Simulation summary

Compound; Symmetry; Functional; Result
CoIr5; P-62m; r2SCAN + SOC; "μ_orb of Co (spins ∥ [120]) 0.031 μ_B; m_orb(Co) for M ∥ a 0.028 μ_B"
vertical SnSb₂Te₄/PbI₂ heterostructure of monolayers; -; HSE06 with a spin-orbit shift; "computed energy gap of PbI₂ 2.450 eV; computed energy gap of SnSb₂Te₄ 0.585 eV"
FeAl₂Si₂; C2/m; HSE06; computed VBM–CBM gap 0.00 eV
4H-BaRhO₃; -; HSE06; "maximum absolute site-projected moment within Rh spheres 0.62 μ_B; maximum absolute site-projected moment within O spheres 0.20 μ_B"